N2O* → N2* + O* on Ru(0001) precovered with 1.3 cod nm⁻², 1.59 nm² cell, cod: 1,5-cyclooctadiene by optB88-vdW//rev-vdW-DF2 (remark: the same calculation in rev-vdW-DF2 missed its lab check on clean surfaces' barriers; the clean surface's value is doubtful; the clean surface's cell may differ in width) => ETS(covered) − ETS(clean), both relative to the gas phase -0.16 eV
the reaction RhCl(PF3)2* → Rh(PF3)2* + Cl* on Rh(211) precovered with 5.6 Al per nm², 1.78 nm² cell by optB88-vdW//rev-vdW-DF2 (remark: the same calculation in rev-vdW-DF2 missed its lab check on clean surfaces' barriers; the clean surface's value is doubtful) => ETS(covered) − ETS(clean), both relative to the gas phase 0.26 eV
dissociation of adsorbed HCOOH into adsorbed COOH and H on C6H6-precovered Mo(110) (1.7 C6H6 per nm²), A = 1.75 nm² by rev-vdW-DF2 (remark: this method missed its lab check on clean surfaces' barriers; the barrier may be too high, as the path starts above the reactants' lowest state; the clean surface's cell may differ in width) => ETS(covered) − ETS(clean), both relative to the gas phase -0.07 eV
decomposition of surface-bound (CH3)3CNH2 to surface-bound CH3C(CH2)(CH3)NH2 and H on Ir(111) with 6.8 coadsorbed Cl atoms per nm², A = 1.03 nm² by RPBE//rev-vdW-DF2 => ETS(covered) − ETS(clean), both relative to the gas phase 0.66 eV